According to DFT (r2SCAN), triclinic MoO6W (No. 2) has a cell volume per atom of 13.3 Å3/atom.